First-principles data

Formula & Space group & System & Theory & Remark & Result \\
\hline
Mg$_{2}$SeI$_{2}$ & - & substitutional tellurium impurity at the selenium site in a sheet, 1 in 7 & HSE & - & ionization energy 6.76 eV \\
tetragonal MgHgS$_{2}$ & I$\bar{4}$2d & substitutional chlorine impurity at the sulfur site, 1 in 16 & HSE & doubtful: it includes the strain energy of another functional's geometry & substitution energy 0.43 eV \\
Ca2Ag3AlSn4 & C222 & Pb substituting for Sn (site 3 of 3), 1 in 12 & r2SCAN+SOC & - & density of states within about 0.4 eV of the Fermi level 0.209 states/eV per atom \\
monoclinic BaYMnS$_{4}$ & P2$_{1}$/m & neutral yttrium on the manganese site, 28-atom cell & HSE & - & density of states within about 0.4 eV of the Fermi level 0.023 states/eV per atom; spin polarisation near the Fermi level 94.46 %; net spin moment of the cell 12 μB; largest spin moment on one atom 3.780 μB \\
orthorhombic Pd$_{5}$Ag$_{3}$ & Cmmm & - & EAM (force field) & - & volume 15.4 Å³/atom \\
orthorhombic Cs$_{4}$AuBr$_{3}$ & Cmmm & substitutional selenium impurity at the bromine site (site 1 of 2), 1 in 12 & r²SCAN & doubtful: two programs disagree under PBEsol & largest spin moment on one atom 0.858 μB \\
cubic TaWCr$_{2}$ & Fm$\bar{3}$m & neutral chromium vacancy, 32-atom cell, from the pure elements & BEEF-vdW & - & formation energy 2.69 eV \\
tetragonal Co$_{2}$HfSi$_{2}$ & I4/mmm & substitutional antimony impurity at the silicon site, 1 in 10 & r²SCAN & - & substitution energy 2.49 eV \\
MgBiS2Br & C2/m & - & GGA-PBEsol & doubtful & hole mass (harmonic mean over directions) 1.153 m_e \\
tetragonal YRh$_{5}$SnP$_{2}$ & P4/mmm & substitutional gallium impurity at the tin site, 1 in 4 & r2SCAN+SOC & - & density of states within about 0.4 eV of the Fermi level 0.435 states/eV per atom \\
tetragonal RuCo$_{2}$CuAl$_{4}$ & P4/mmm & substitutional gallium impurity at the cobalt site (site 1 of 2), 1 in 8 & r²SCAN & - & substitution energy 1.56 eV \\
tetragonal TiPd$_{5}$Cu$_{2}$ (100) surface & I4/mmm & 7.9 Å film & EAM (force field) & - & surface energy 1.59 J/m2 \\
Ca3Al2Si2 & Immm & (010) surface, 8.9 Å film & r²SCAN & - & surface energy 0.99 J/m2 \\
trigonal W$_{2}$MoSiC$_{4}$ & P3m1 & neutral silicon on the molybdenum site, 32-atom cell, from the pure elements & HSE & doubtful: it includes the strain energy of another functional's geometry & formation energy -0.44 eV \\
tetragonal NbMnPt$_{14}$ & P4/mmm & neutral platinum vacancy (site 3 of 5), 32-atom cell & GGA-PBEsol & doubtful & net spin moment of the cell 7.602 μB \\
orthorhombic ScNbB$_{3}$ & Cmcm & - & PET-MAD-S 1.6 (machine-learned potential) & - & bulk modulus 195 GPa \\
orthorhombic CaInClBr$_{2}$ (100) surface & Cmcm & 8.5 Å film & HISS & - & theoretical smallest direct gap 3.784 eV \\
Hg2Zn3S3Te2 & Cm & - & GGA-PBEsol & - & formation energy -0.41 eV/atom \\
orthorhombic MgZr$_{3}$N & Pmmm & neutral oxygen interstitial defect, 30-atom cell, from the pure elements & DFT-LDA & doubtful: it includes the strain energy of another functional's geometry & formation energy -5.28 eV \\
monoclinic TaPtS$_{2}$Se$_{2}$ & Cm & 2D sheet, 4 layers & HSE06+D3(BJ) & - & density of states within about 0.2 eV of the Fermi level 0.485 states/eV per atom \\
monoclinic NiCu$_{2}$Al$_{2}$ & Cm & - & EAM (force field) & - & lowest optical phonon at the zone centre (negative if imaginary) 124.3 cm⁻¹ \\
tetragonal Zr$_{2}$ZnAl (100) surface & I4/mmm & 6.4 Å film & TASK & - & density of states within about 0.2 eV of the Fermi level 0.814 states/eV per atom \\
orthorhombic MgSc$_{2}$SnN$_{4}$ & Pmm2 & - & HSE & - & theoretical widest gap near the Fermi level 1.804 eV; theoretical gap between filled and empty levels 1.804 eV \\
tetragonal MgLa$_{2}$Y (100) surface & I$\bar{4}$m2 & 12.3 Å film & LDA+SOC & - & work function 3.12 eV \\